Computed values

Compound  Space group  Case  Theory  Calculated band gap [eV]
Zr2FeSi2  C2/m  (010) surface, 5.8 Å film  PBEsol+DMFT  0.00
TiSbSe$_{4}$  C2/m  2D sheet, 2-layer-thick film  DFT (LDA)  0.00
TiAuAl  -  (11-20) film, about 9 Å thick, with Cd for the outermost Al  DFT-r2SCAN  0.00
HfIr8  I4/mmm  -  TASK  0.00